Calculated properties

HSE06-D3(BJ)//r2SCAN+rVV10 gives the etch step (*O)2SiF2 + HF(g) → (*O)SiF3 + *OH (HF breaking the Si-O back bond, with a neighbouring group of the surface as the proton's relay) on amorphous SiO<sub>2</sub> with an OH coverage of 4.1 nm⁻² (one Si at the site coordinated before the step to F at 1.58 and 1.58 Å and O at 1.59 and 1.61 Å, 1.45 nm² simulation cell) (remark: not checked against measurements; one patch of a glass that a learned potential made; one site of one small amorphous model; the surface is metastable, as it has a lower form) an adsorption energy of the reactant in the initial state, negative when bound of -0.58 eV.

harmonic transition-state theory on RPBE//rev-vdW-DF2 gives the reaction Cu(hfac)(vtms)* → Cu(vtms)* + hfac* on Cu(111) (hfac: hexafluoroacetylacetonate, vtms: vinyltrimethylsilane, SiC5H12) (remark: a lower minimum than the products' lies just after the saddle) a log10 of the reverse rate constant in s⁻¹ at 300 °C, per site at unit coverages of 12.5.

r2SCAN predicts that an O atom (bonded to 2 In and 2 Zn; to 1 In and 2 Zn without the defect; 2.96 Å from the defect) at an O vacancy holding two H (charge 0; as two H on metals; the missing O was bonded to 2 In and 1 Ga; nearest metals Ga at 1.8 Å, In at 2.1 Å, Zn at 3.0 Å, In at 3.2 Å and Zn at 3.4 Å) in amorphous oxide with a metal composition of In:Ga:Zn = 5:1:6 (remark: such values missed their lab check; a learned potential made the glass; includes a lasting rearrangement of the glass) has a NQCC C_Q for ¹⁷O of -2.68 MHz and an EFG tensor asymmetry of 0.65.

r2SCAN-D4//ωB97X-D3(BJ) predicts that the gas-phase dissociative electron attachment e⁻ + TaCl4(dmae) → TaCl3(dmae) + Cl⁻ (dmae: 2-dimethylaminoethoxo) (remark: not checked against measurements) has a thermodynamic threshold (T = 0 K) of 0.53 eV.

optB86b-vdW predicts that 5-layer MoS<sub>2</sub> with AbA CaC AbA CaC AbA stacking (bottom-up stacking notation, uppercase anions) (remark: not checked against measurements) has a V_2 − V_1 (mean electrostatic potential at each layer's atoms, layers numbered from the bottom) of 65.8 mV, a V_3 − V_2 (mean electrostatic potential at each layer's atoms, layers numbered from the bottom) of -56.8 mV, a V_4 − V_3 (mean electrostatic potential at each layer's atoms, layers numbered from the bottom) of 56.8 mV and a V_5 − V_4 (mean electrostatic potential at each layer's atoms, layers numbered from the bottom) of -65.8 mV.

HSE06 predicts that wurtzite Zn<sub>0.67</sub>Mg<sub>0.33</sub>O with Li on 8.33% of the cation sites and compensating vacancies on 4.17% of the O sites (cell and ions relaxed to zero stress, single Zn<sub>28</sub>Mg<sub>16</sub>Li<sub>4</sub>O<sub>46</sub> SQS cell) (remark: this method missed its lab check) has a calculated band-gap energy (counting any defect levels) of 3.26 eV.

r2SCAN-D4//ωB97X-D3(BJ) predicts that gaseous HfH3⁻ (singlet, anion of: hafnium trihydride) (remark: a ground state's spin is unsure) has a singlet-to-triplet electronic energy change of 0.10 eV.

ωB97X-D3(BJ) gives gaseous [(CuH)2]⁻ (doublet, anion of: copper monohydride dimer) a least positive Hirshfeld charge at a single Cu center of -0.35 e, a most positive copper Hirshfeld atomic charge of -0.08 e, a least positive Hirshfeld charge at a single H center of -0.33 e, a most positive hydrogen Hirshfeld atomic charge of -0.24 e, a minimum Cu atomic spin population (Hirshfeld) of 0.09 and a highest Hirshfeld spin population among the copper atoms of 0.86.

TASK predicts that model 2 of the a-SiO<sub>2</sub>/a-InGaZnO<sub>4</sub> interface with a nearby O vacancy and added H (distance from interface 1 into the amorphous SiO<sub>2</sub>: 5.7 Å) (remark: one site in one model; the same calculation in HSE06 missed its lab check) has a +1/0 CTL referenced to the VBM of amorphous InGaZnO<sub>4</sub> of 2.38 eV.

r2SCAN+rVV10 gives Hf<sub>0.5</sub>Zr<sub>0.5</sub>O<sub>2</sub> in the polar orthorhombic phase (space group Pca2_1, No. 29) with uncompensated V_O on 3.12% of O sites ((111) epitaxial film, 0% biaxial strain, alloy modeled by one Hf<sub>16</sub>Zr<sub>16</sub>O<sub>62</sub> SQS) a V per cation of 33.37 Å³, a mean polar off-site displacement of the anion sublattice from fluorite of 0.306 angstrom and a half the trace of the in-plane stress tensor (tensile positive) of 0.1 GPa.

dielectric-dependent range-separated hybrid r2SCAN predicts that Se-site O in free-standing 2H-MoSe<sub>2</sub> single layer has a charge state with the lowest formation energy at midgap E<sub>F</sub> of 0.00 e and a lone stable charge state of 0.00 e.

r2SCAN-D4//PBE0-D3(BJ) predicts that the gas-phase reaction [ZnCl(NEt2)]2 → 2 ZnCl(NEt2) (remark: not checked against measurements) has a 298 K dissociation enthalpy of 162.1 kJ/mol.

ωB97M-V//ωB97X-D3(BJ) gives the gas-phase abstraction reaction of HfF<sub>4</sub> with SiH<sub>3</sub> to give HfF<sub>3</sub> and SiH<sub>3</sub>F (remark: this method missed its lab check on transition metals' reaction enthalpies; strong spin-orbit coupling is left out) a heat of reaction ΔH at 298 K of 29.8 kJ/mol, a reaction Gibbs free energy (T = 100 °C, p = 1 bar) of 25.2 kJ/mol, a reaction Gibbs free energy (T = 200 °C, p = 1 bar) of 24.6 kJ/mol, a reaction Gibbs free energy (T = 300 °C, p = 1 bar) of 24.3 kJ/mol and a reaction Gibbs free energy (T = 400 °C, p = 1 bar) of 24.1 kJ/mol.

transition-state theory on r2SCAN+rVV10 gives the reaction Ru(tmm)(CO)3 → Ru(tmm)(CO)2* + CO (Ru(tmm)(CO)3 = tricarbonyl(trimethylenemethane)ruthenium) at a full inhibitor layer of acetic acid (bound by AcOH + OH* → C2H3O2* + H2O; 3.8 per nm²), less one molecule per cell, on disordered RuO2 layer on Ru(0001), with 3.8 OH per nm² (a model of ruthenium's native oxide) (1.57 nm² cell, gas at 10 Pa) (remark: not checked against measurements; from a constrained structure, not a true saddle; one patch of a glass that a learned potential made; the reference layer relaxed to a lower form; the true top may be higher; with estimated vibrations) an Arrhenius parameter E<sub>a</sub> for the rate constant from the adsorbed state at 250 °C of 1.25 eV, a log10 of the first-order pre-exponential factor for reaction of the adsorbed species in s⁻¹ at 250 °C of 12.4, a decadic logarithm of the rate coefficient in s⁻¹ for reaction out of the adsorbed state at 250 °C of 0.4 and a log10 of the probability of reaction per gas-surface collision at 250 °C of -10.5.

ωB97M-V/SMD//B3LYP-D4 gives the aqueous oxidation of the Si-H bond of Si(OSiH3)2(SiH3)-H (a cluster model of silicon's native oxide) by H2O2 (3 further explicit waters, etchant at 1 mol/L, multistep oxidation) (remark: this method missed its lab check; in ωB97M-V/SMD it lies below a neighboring minimum, so is no barrier from that side) a relative Gibbs energy of TS1 (Si-O bond forming and H transfer, 25 °C, separated reactants taken as zero) of 63.2 kJ/mol.

HSE06 + Boltzmann transport with a constant mean free path gives intermetallic LaNiSn<sub>2</sub> (Cmcm) (at the r2SCAN equilibrium geometry, lattice constants ordered a < c < b) (remark: not checked against measurements) a [ρ(B) − ρ(0)]/ρ(0) (orbital, B ⊥ J, mean of three axes, Bλ = 100 T nm) of 2.1 %, a [ρ(B) − ρ(0)]/ρ(0) (orbital, B ⊥ J, mean of three axes, Bλ = 1000 T nm) of 45 %, a longitudinal Lorentz-force magnetoresistance Δρ/ρ<sub>0</sub> (three-axis mean, B × mean free path = 100 T nm) of 0.88 % and a longitudinal Lorentz-force magnetoresistance Δρ/ρ<sub>0</sub> (three-axis mean, B × mean free path = 1000 T nm) of 17 %.

r2SCAN+rVV10 predicts that wurtzite AlN co-doped with Mg (16.7% of cation sites) and Ta (8.33% of cation sites) ((0001) film under -2% biaxial strain, one quasirandom Al<sub>36</sub>Mg<sub>8</sub>Ta<sub>4</sub>N<sub>48</sub> supercell, lowest of the unconstrained polarization-reversal paths found, 48 f.u. reversed) (remark: not checked against measurements) has an energy barrier for polarization reversal of 89.8 meV per formula unit.

r2SCAN+rVV10 gives the etch step (*N)2(*NH)Si(SH) + HF(g) → (*N)2(*NH)SiF + H2S(g) (HF replacing SH) on (0001) face of beta-Si<sub>3</sub>N<sub>4</sub> carrying 6.0 NH<sub>2</sub> and 6.0 NH groups per square nanometer (1.50 nm² surface cell) (remark: not checked against measurements) an energy of adsorption before reaction (negative = favourable) of -0.50 eV, a ΔE (separated reactants → separated products) of -0.94 eV, a final-state energy relative to the separated reactants (products still adsorbed) of -1.23 eV and an energy required to desorb the volatile reaction product of 0.29 eV.

BEEF-vdW on rescaled rev-vdW-DF2 geometries gives Sc in place of one Ir atom 4.4 Å below the Ir(111) surface (remark: the same calculation in rev-vdW-DF2 missed its lab check on pure metals) an energy to replace one iridium atom with scandium using the elemental solids as reservoirs of -2.07 eV.

r2SCAN+rVV10 predicts that hafnium-alloyed rutile TiO<sub>2</sub> containing 1 Hf in place of Ti per 8 formula units (fully strained epitaxial (110) film on RuO<sub>2</sub>, monoclinic Cm phase, ideal rutile axes, a ≤ b) (remark: not checked against measurements; functionals disagree on how polar it is; for one orientation of the dopants; the cell is polar, so this may be a frozen ferroelectric's response; its symmetry isn't settled; undoped rutile TiO2 comes out much too soft; includes local shifts around the defects) has an ionic polarization calculated from formal charges of 7.1 μC/cm2.

r2SCAN+rVV10 predicts that a loss peak (mostly the Si-H stretch of SiH bonded to three Si) in the infrared difference spectrum (after less before, reacting groups only, field normal to the surface, 20 cm-1 line width) of the step Si-H* + HfBr4 → Si-HfBr3* + HBr on 2×1-reconstructed (100) face of silicon with one hydrogen atom chemisorbed on every dimer atom (cell area 1.2 nm²) (remark: not checked against measurements; this method's intensities are noisy on Si and Ge, and weak ones by twofold or more; the product may have lower forms) has a per-cell reduction in infrared intensity I<sub>IR</sub>, from peak height as a single-line equivalent of 36 km/mol.

r2SCAN+rVV10//rev-vdW-DF2 gives BCl<sub>3</sub>* → BCl<sub>2</sub>* + Cl* on Mo(321) precovered with 23.4 B/nm² (surface cell area 1.11 nm²) (remark: the same calculation in rev-vdW-DF2 missed its lab check on clean surfaces' barriers; the surface itself rearranges; the layer rearranges into a lower form than its reference; the layer has a lower arrangement that the search missed; the saddle has no imaginary mode on a rigid slab; counts from the reactant's rearranged layer) a reverse activation energy relative to the separately adsorbed products of 0.26 eV.

LAK ΔSCF on r2SCAN geometries gives an In atom (with a share of the trapped electrons; neighbours O at 2.10, 2.13, 2.17 and 2.28 Å; nearest metal In at 2.83 Å; 4.34 Å from the defect) at interstitial H (charge -1; as a hydroxyl; nearest metals In at 2.4 Å, In at 2.7 Å, In at 2.7 Å, In at 2.7 Å and In at 2.8 Å) in a-InZnO (In:Zn = 5:1) (remark: not checked against measurements; a learned potential made the glass; it may ionize in a larger cell; metals trap two of the electrons, and in HSE06 such forms are almost never as stable as charge +1; without the cell's charged background, about 0.2 eV higher per unit of positive charge) an In 3d binding energy relative to the average for indium in the defect-free film of -0.77 eV.

optB88-vdW//r2SCAN+rVV10 predicts that the reaction Ru(tmm)(CO)3 → Ru(tmm)(CO)2* + CO* (Ru(tmm)(CO)3 = tricarbonyl(trimethylenemethane)ruthenium) at a full inhibitor layer of ethanol (bound by EtOH → C2H5O* + ½ H2; 6.7 per nm²) on clean TiN(100) (1.78 nm² supercell) (remark: not checked against measurements) has a saddle-point energy relative to the isolated reactants of 1.84 eV, a ΔE‡ shift of the TS level by the inhibitor (inhibited − uninhibited, best site on each) of 2.41 eV and a ΔE<sub>r</sub> for forming the adsorbed products from the non-interacting reactants of 0.76 eV.

HISS predicts that an O vacancy near the interface of amorphous Al2O3 on amorphous InGaZnO4 (6.4 Å into the amorphous InGaZnO4 from interface 1) (remark: one site in one model; the glass itself may hold the carrier; the defect moves or rebonds away from this site; a lower structure may be missing; the same calculation in HSE06 missed its lab check) has a +2/0 CTL referenced to the VBM of amorphous InGaZnO<sub>4</sub> of 3.55 eV.

r2SCAN+rVV10 predicts that 6.25 cat.% Gd + 6.25 cat.% Ga co-doped tetragonal ZrO<sub>2</sub> (P42/nmc) with compensating O vacancies on 3.12% of O sites (cell and ions relaxed to zero stress, single Zr<sub>28</sub>Gd<sub>2</sub>Ga<sub>2</sub>O<sub>62</sub> SQS cell) (remark: not checked against measurements) has a shortest pseudocubic lattice parameter of 5.093 angstrom, a b<sub>pc</sub> (a<sub>pc</sub> ≤ b<sub>pc</sub> ≤ c<sub>pc</sub>) of 5.134 angstrom and a longest edge of the pseudocubic cell of 5.135 angstrom.

RPBE at r2SCAN's lattice predicts that C on O's site next to C on O's site in alpha-Al2O3 (R-3c) (charge -2, C1 symmetry, local vibrational mode: the highest of 2 found about its light atoms, shared by the defect's C and C) (remark: its lab check passed, but had no case like this) has a harmonic vibrational frequency of 1003 1/cm.

RPBE gives a regular Ga-O bond near the interface of Al2O3 on GaN(0001) (0.1 Å into the amorphous Al2O3 from interface 1, the Ga face, (0001), of GaN against Al2O3, total charge 0, reaction: Ga-O + H2 → Ga-H + H-O) (remark: one path at one site in one model; not checked against measurements) an activation barrier in the forward direction of 0.91 eV, a barrier height for the reverse reaction of 0.12 eV and an energy change of the reaction (products minus reactants) of 0.79 eV.

rev-vdW-DF2 predicts that the reaction HCO* → CH* + O* on Rh(111) precovered with 4.0 CHC per nm² (1.01 nm² cell) (remark: not checked against measurements; the surface itself rearranges; the layer rearranges into a lower form than its reference) has a Δ<sub>r</sub>E for separately adsorbed species of -0.21 eV.

DD-r2SCAN predicts that the complex formed by substitutional W on the In site and a H interstitial defect (W<sub>In</sub>–H<sub>i</sub>) in indium gallium zinc oxide (P2/m) (cation-ordered model, 6-fold O-coordinated In site, mean neighbour distance 2.19 Å, spin moment 1 μB at charge +3 and 2 μB at charge +2) (remark: the pair isn't bound at some charges; from an extrapolated curve; such barriers missed their lab check, and real ones can be far lower) has a ΔE<sub>b</sub> for electron capture, q = +3 (classical, from potential energy curves along the configuration coordinate) of 0.02 eV and a classical barrier for hole capture at charge state +2 (configuration-coordinate diagram) of 0.96 eV.

scalar-relativistic r2SCAN predicts that a single gas-phase pair of neutral Cd and Cs atoms (lowest-lying electronic state obtained) has a splitting between the two lowest-energy electron configurations found (R = 1.8 Å) of 0.85 eV, a splitting between the two lowest-energy electron configurations found (R = 2 Å) of 0.69 eV, a splitting between the two lowest-energy electron configurations found (R = 2.2 Å) of 0.55 eV, a splitting between the two lowest-energy electron configurations found (R = 2.4 Å) of 0.41 eV, a splitting between the two lowest-energy electron configurations found (R = 2.6 Å) of 0.27 eV and a splitting between the two lowest-energy electron configurations found (R = 2.8 Å) of 0.12 eV.

B2GP-PLYP-D3(BJ)//ωB97X-D3(BJ) gives the gas-phase dissociative electron attachment e⁻ + SiMe2(iPr) → SiMe(iPr) + CH3⁻ (remark: not checked against measurements) a thermodynamic threshold (T = 0 K) of 2.76 eV.